Computed values

crystal, space group, case, method, D(E) averaged from about 0.4 eV below to about 0.4 eV above EF [states/eV per atom]
Ge3Ta2Ti3, P63/mcm, "C_i⁰, 32-atom supercell", DFT-PBEsol, 0.593
ordered Ba0.5Ca0.5O10, I4/mmm, -, vdW-DF-cx, 0.856